At the PET-MAD-S 1.6 (machine-learned potential) level, Cu3Se2 (space group P-421m) (+2% biaxial strain in the (001) plane, other dimensions held) shows a strain energy per atom of 6.801 meV per atom and an average of the two in-plane principal stresses (tension taken as positive) of 3.018 GPa.
At the GGA-PBE level, Ta2NbVO10 (space group Pm) (+2% uniaxial strain along [100]) shows a strain energy per atom of 2.523 meV per atom and a uniaxial stress σ (positive in tension) of 2.984 GPa.
At the MACE-MPA-0 (machine-learned potential) level, MgZn2O3 (space group Cm) (+2% uniaxial strain along [010]) shows a strain energy per atom of 1.762 meV per atom and a uniaxial stress σ (positive in tension) of 2.264 GPa.
According to GGA-PBEsol, KCu2TaSe4 (space group No. 40) ((010) plane strained biaxially by +2%, remaining dimensions unchanged) has a strain energy per atom of 2.480 meV per atom.
According to SevenNet-0+D3(BJ) (machine-learned potential), a 2D sheet of GaTe (ε_biax = +1% in plane) has a strain energy per atom of 1.508 meV per atom and an average in-plane stress σ_2D (+ tensile, − compressive) of 0.652 N/m.
At the PET-OMat-S (machine-learned potential) level, Co2SiO4 (space group Fd-3m) (+2.4% biaxial strain in the (110) plane, other dimensions held) shows a strain energy per atom of 14.15 meV per atom and an average of the two in-plane principal stresses (tension taken as positive) of 9.096 GPa.
At the WC level, VFe2Al (space group No. 225) (+2% (110) biaxial strain) shows a strain energy per atom of 12.34 meV per atom and an average of the two in-plane principal stresses (tension taken as positive) of 8.564 GPa.
According to GGA-PBEsol, CaZn2P2 (space group P-3m1) (-1% uniaxial strain along [0001]) has a strain energy per atom of 0.736 meV per atom and a uniaxial stress σ (positive in tension) of -1.161 GPa.
At the LDA level, AgMg2GaSe4 (space group No. 31) (+2.4% (010) biaxial strain) shows a strain energy per atom of 6.497 meV per atom and an average of the two in-plane principal stresses (tension taken as positive) of 1.734 GPa.
At the PET-OMAD-S (machine-learned potential) level, BaPbS2 (space group No. 166) (uniaxial strain ∥ [11-20]: -3%, transverse dimensions constant) shows a strain energy per atom of 6.950 meV per atom and a uniaxial stress σ (positive in tension) of -2.617 GPa.
At the SevenNet-l3i5+D3(BJ) (machine-learned potential) level, ordered In0.75Ga0.25N (space group No. 8) (+2.4% (100) biaxial strain) shows a strain energy per atom of 13.24 meV per atom and an average of the two in-plane principal stresses (tension taken as positive) of 5.811 GPa.
At the MACE-MPA-0 (machine-learned potential) level, a 2D sheet of SbVSe4 (uniaxial ΔL/L_0 = -0.8% along the in-plane direction orthogonal to a shortest lattice vector) shows a strain energy per atom of 0.354 meV per atom and a uniaxial stress as force per unit width (positive for tension) of -0.345 N/m.
At the WC level, Li8PbO6 (space group R-3) (+0.8% uniaxial strain along [0001]) shows a strain energy per atom of 0.231 meV per atom and a uniaxial stress σ (positive in tension) of 1.015 GPa.
According to PET-OMat-S (machine-learned potential), LiFeNbO4 (space group No. 74) (uniaxial strain ∥ [100]: +2.4%, transverse dimensions constant) has a strain energy per atom of 2.444 meV per atom and a uniaxial stress σ (positive in tension) of 2.619 GPa.
At the r²SCAN level, BaSrHfTiO6 (space group No. 8) (-2% [001] uniaxial strain) shows a strain energy per atom of 4.802 meV per atom and a uniaxial stress σ (positive in tension) of -5.647 GPa.
At the EAM (force field) level, hunchunite (Au2Pb) (-0.8% (001) biaxial strain) shows a strain energy per atom of 0.789 meV per atom and an average of the two in-plane principal stresses (tension taken as positive) of -0.755 GPa.